Computed values

crystal, space group, system, expt., functional, remark, result
ordered Na2S0.5Se0.5, "P4/mmm, #123", -, -, AM05, -, electron band mass 0.26 mₑ
HfNb2N3, P2/m, at 15 GPa, -, DFT (r2SCAN), -, longest Hf bond length in the first coordination shell 2.204 Å; volumetric strain -4.370 %
NaCl-type NaI, -, -, formation enthalpy -288 kJ/mol (298 K), PET-OMAD-S (machine-learned potential), doubtful: it includes the strain energy of another functional's geometry, formation energy -1.38 eV/atom
cubic antiperovskite Ba3NBi, -, -, -, PET-OMAD-S (machine-learned potential), -, V/N 33.0 Å3/atom